Computed values

With ωB97M-V//ωB97X-D3(BJ), we obtain for the gas-phase dissociation SiMe(OMe)3⁺ → SiMe(OMe)2 + OCH3⁺ (rearranged) (remark: not checked against measurements) a dissociation energy at 0 K of 2.95 eV.
With LAK on r²SCAN geometries, we obtain for an In atom (bonded to 5 O at 2.03 to 2.34 Å) in amorphous indium gallium zinc oxide with an atomic ratio of In:Ga:Zn = 2:2:1 (quenched structure 2, no defects) (remark: such values missed their lab check, which had only other elements; a learned potential made the glass) a QCC C_Q for In-115 of -191 MHz.
With PBEsol (partly with r²SCAN force constants) + T-matrix and Boltzmann transport, we obtain for V_O in bromellite (beryllium monoxide) (+2 charge state, excluding phonon scattering by free carriers, isotropic average) (remark: the same calculation in r2SCAN missed its lab check on dopants that give free carriers; the defect's scattering is probably a little low; a lower structure may have been missed; this charge state may not be the stable one) a defect density threshold for 10% suppression of κ_ph at room temperature of 6.5e+18 cm⁻³ and a defect density threshold for 50% suppression of κ_ph at room temperature of 7.7e+19 cm⁻³.
Calculations on the Zr_{In}–Vac_{In} center in c-diindium trioxide (charge -2, on the In site with 6 O at 2.18 Å and the In site with 6 O at 2.13 to 2.23 Å, atom: Zr with 6 O at 1.98 to 2.26 Å, part of the defect) with r²SCAN ΔSCF (remark: such values missed their lab check, which had only other elements) yield a Zr 3d XPS chemical shift vs. Zr on the In site (q = +1) of -1.34 eV, an initial-state contribution to the Zr 3d core-level shift relative to substitutional Zr on the In site in charge state +1 of -1.37 eV and a final-state screening term in ΔE_B(Zr 3d) relative to Zr_In(q = +1) of 0.03 eV.
With LC-ωPBE-D3(BJ)/SMD//B3LYP-D4, we obtain for Si–Ge bond scission in aqueous Si(GeH3)(OH)2-GeH3, a molecular model of SiGe, by H2O with the aid of NH3 (3 additional explicit H₂O, etchant at 1 mol L⁻¹, associative reaction path) (remark: this method missed its lab check; in ωB97M-V/SMD it lies below a neighboring minimum, so is no barrier from that side) a Gibbs free energy of the first transition state (Si-O bond formation) relative to the separated reactants at 25 °C of 57.4 kJ/mol and a Gibbs free energy of TS2 (Si–Ge bond cleavage with H transfer) relative to the separated reactants at 25 °C of 53.7 kJ/mol.
With r²SCAN + SOC, we obtain for YCuAl [P-62m] (r2SCAN structure) an average Fermi velocity of 4.46 ×10⁵ m/s.
Calculations on an O atom (of a hydroxyl; neighbours Zn at 2.01 Å (which has 5 O), Zn at 2.04 Å (4 O), Zn at 2.08 Å (5 O); H at 1.007 Å; 1.01 Å from the defect) at interstitial H (charge +1; as a hydroxyl; nearest metals Zn at 2.3 Å, Zn at 2.3 Å, Zn at 2.5 Å, In at 2.6 Å and In at 2.7 Å) in amorphous indium gallium zinc oxide with an atomic ratio of In:Ga:Zn = 3:1:2 (broadening width 1 eV, energies corrected to reproduce the experimental peak in ZnO) with r²SCAN with half a core hole (remark: such values missed their lab check; a learned potential made the glass) yield an O K-edge absorption onset at a cross section of 0.25 Mb of 533.83 eV, a center of gravity of the O K-edge absorption from 528 to 548 eV of 540.43 eV and an oxygen K-shell absorption peak energy E_p (only peak) of 541.3 eV.
Calculations on a freestanding 0.46 nm thick membrane with (111) surface orientation, made of titanium monoaluminide [P4/mmm, No. 123] (orientations relative to the four-atom cell axes, thickness of 2 atomic planes, conduction along [11-2] at 300 K) with PBEsol on rescaled r²SCAN geometries (remark: not checked against measurements; a lower magnetic state may have been missed) yield a G_ball/W of 3.95 G₀/nm, a ballistic Landauer conductance per cross-sectional area G/A of 0.665 ×10¹⁵ S/m², a ballistic conductance per unit area relative to bulk of 0.792, a fraction of bulk conductivity at the same constant scattering time of 0.583 and a ratio of majority-spin to total ballistic conductance of 45 %.
Calculations on SiCl3I* → SiCl3* + I* on Si-terminated C54-TiSi2(111) (8.8 preadsorbed Si/nm²) (surface cell area 1.36 nm²) with rev-vdW-DF2 (remark: not checked against measurements) yield a reaction energy E_rxn, non-interacting separate adsorbates of -0.81 eV.
With HISS, we obtain for self-localized holes in the peroxide configuration (q = +2) in an amorphous In-Zn-O network with 1 In to every 2 Zn (remark: a learned potential made the glass; not checked against measurements, and a related check on crystals missed) a SD of ε(+2/0) over sites at the valence band top of 0.18 eV and a std. dev. over VBM sites of the (+2/0) CTL above the VBM of 0.12 eV.
With CCSD(T) with measured sublimation enthalpies, we obtain for the reaction RuF5(g) + 5/2 H2(g) → Ru(s) + 5 HF(g) an enthalpy of reaction at 298 K of -6.14 eV.
With CCSD(T)//PBE0-D3(BJ), we obtain for the gas-phase reaction TaF2Cl3 → TaFCl3 + F a reaction enthalpy for bond cleavage at 298 K of 543.7 kJ/mol.
With rev-vdW-DF2, we obtain for Cu(111) with one top-layer Cu atom replaced by W a W z-coordinate relative to the top atoms of the clean slab (positive towards vacuum) of -0.04 angstrom, a Δr(W) relative to the lattice site of 0.04 angstrom, a shortest W–Cu distance of 2.54 angstrom, an atoms-in-molecules (AIM) charge of tungsten of 0.44 e and a maximum host-atom displacement of 0.06 angstrom.
With LAK on r²SCAN geometries, we obtain for an O atom (bonded to 2 In and 1 Ga; 2.47 Å from the defect) at an O vacancy (charge 0; the missing O was bonded to 1 In and 2 Ga; nearest metals Ga at 1.5 Å, Ga at 1.6 Å, In at 2.3 Å, Zn at 3.1 Å and Ga at 3.4 Å) in amorphous indium gallium zinc oxide with an atomic ratio of In:Ga:Zn = 1:1:2 (remark: such values missed their lab check; a learned potential made the glass; the sign means little, as η is near 1) a nuclear quadrupole coupling constant C_Q of ¹⁷O of 4.87 MHz.
Calculations on the gas-phase reaction GaH2(NHMe) → GaH3 + HN=CH2 with r²SCAN-D4//PBE0-D3(BJ) (remark: not checked against measurements; the saddle lies below the separated products) yield a ΔH‡ (298 K), one step of 144.7 kJ/mol.
Calculations on the gas-phase reaction BF3 → BF2 + F with ωB97M-V//PBE0-D3(BJ) (remark: not checked against measurements) yield an enthalpy of reaction at 298 K of 712.7 kJ/mol.